Simulation summary

When the 11 non-hydroxyl O atoms (those within 4 Å of the defect) at interstitial H (charge +1; as a hydroxyl; nearest metals In at 2.6 Å, In at 2.7 Å, Zn at 2.8 Å, Zn at 3.0 Å and In at 3.1 Å) in amorphous InGaZnO4 of low density (5.53 g/cm³) is calculated with DFT-r2SCAN (remark: not checked against measurements; a learned potential made the glass; without the cell's charged background, about 0.2 eV higher per unit of positive charge), the initial-state ⟨EB(defect) − EB(no defect)⟩ for the O 1s level of the same atoms is -0.07 eV.